amorphous SiO2 surface with an OH density of 4.1 nm⁻², HfCl4 adsorbed on a full inhibitor layer of benzoic acid (bound by PhCOOH + OH* → C7H5O2* + H2O; 3.4 per nm²), less one molecule per cell,, lateral cell area: 1.45 nm²
functional: transition-state theory on HSE06-D3(BJ)//r²SCAN+rVV10
remark: not checked against measurements; one patch of a glass that a learned potential made; the slab has a lower form; with estimated vibrations
Arrhenius activation energy of molecular desorption at 250 °C: 1.59 eV
log10 of the first-order rate constant for molecular desorption in s⁻¹ at 150 °C: -0.7
log10 of the first-order rate constant for molecular desorption in s⁻¹ at 250 °C: 3.0
log10 of the first-order rate constant for molecular desorption in s⁻¹ at 350 °C: 5.4

clean Ta(110), MoF6 adsorbed, cell footprint 1.23 nm², gas pressure set to 10 Pa
functional: transition-state theory on rev-vdW-DF2//r²SCAN+rVV10
remark: this method missed its lab check on desorption; the adsorbed molecule has a nearly broken bond
log10(θ) at adsorption-desorption equilibrium for the intact molecule, 250 °C, reactions ignored: 0.0

amorphous Si3N4 with 4.3 NH2 and 4.3 NH per nm², HfCl4 adsorbed on a full inhibitor layer of (3-aminopropyl)triethoxysilane (bound by APTES → SiC9H22NO3* + H*; 1.7 per nm²), 1.16 nm² cell
functional: optB88-vdW//r²SCAN+rVV10
remark: not checked against measurements; one patch of a glass that a learned potential made; the reference layer relaxed to a lower form; the slab has a lower form
adsorption energy for molecular (undissociated) adsorption, negative if favourable: -1.78 eV

amorphous HfO2 surface with an OH density of 6.7 nm⁻², reaction C5H9O2* + H2O → tBuCOOH + OH* at a full inhibitor layer of pivalic acid (bound by tBuCOOH + OH* → C5H9O2* + H2O; 3.3 per nm²), cell footprint 1.19 nm², gas pressure set to 10 Pa
functional: transition-state theory on r²SCAN+rVV10
remark: this method missed its lab check on layers' densities and losses; a higher saddle may lie on the way; one patch of a glass that a learned potential made
log10(k_−1/s⁻¹) for the reverse step at 250 °C: 10.6
base-10 logarithm of the reactive sticking coefficient, 250 °C: -6.2

bare W(110), reaction C2H5S2* → C2H5S* + S* at a full inhibitor layer of 1,2-ethanedithiol (bound by ethanedithiol → C2H5S2* + ½ H2; 3.4 per nm²), 1.48 nm² cell
functional: transition-state theory on r²SCAN+rVV10
remark: this method missed its lab check on layers' densities and losses; the products may lie far above their lowest places; with estimated vibrations
log10(k_−1/s⁻¹) for the reverse step at 250 °C: 3.1

OH-terminated wz-CoO(0001), 5.7 bridge-bonded OH per nm², a model for cobalt's native oxide, reaction [C4H9O3P]* + HfCl4 → Cl* + [C4H9O3P]HfCl3* at a full inhibitor layer of butylphosphonic acid (bound by BuPO3H2 → PC4H10O3* + H*; 2.8 per nm²), less one molecule per cell,, cell footprint 1.40 nm², gas pressure set to 10 Pa
functional: transition-state theory on rev-vdW-DF2//r²SCAN+rVV10
remark: not checked against measurements; from a constrained structure, not a true saddle; the product can fall back, so it assumes a further step that takes 1 s; this method nearly closes the oxide's gap; with estimated vibrations
common logarithm of the net per-site reaction rate in s⁻¹ at 150 °C, competition from other reactions ignored: -8.8
common logarithm of the net per-site reaction rate in s⁻¹ at 250 °C, competition from other reactions ignored: -6.9
common logarithm of the net per-site reaction rate in s⁻¹ at 350 °C, competition from other reactions ignored: -5.6

amorphous MoO3, OH coverage 4.1 nm⁻² (native MoOx model), reaction [C2H3O2]* + MoCl5 → Cl* + [C2H3O2]MoCl4* at a full inhibitor layer of acetic acid (bound by AcOH + OH* → C2H3O2* + H2O; 4.1 per nm²), lateral cell area: 1.46 nm²
functional: HSE06-D3(BJ)//r²SCAN+rVV10
remark: not checked against measurements; a structure isn't fully relaxed; one patch of a glass that a learned potential made; the reference layer relaxed to a lower form
adsorbed-product state energy with respect to the isolated reactants: -0.94 eV

amorphous Al2O3 with 7.2 OH per nm², reaction O-H* + SiHCl3 → O-SiCl3* + H2, 1.11 nm² cell
functional: HSE06-D3(BJ)//r²SCAN+rVV10
remark: r2SCAN+rVV10 missed its lab check on barriers; a higher saddle may lie on the way; one patch of a glass that a learned potential made; other bonds change too; the slab has a lower form
apparent activation energy relative to the separated reactants: -0.42 eV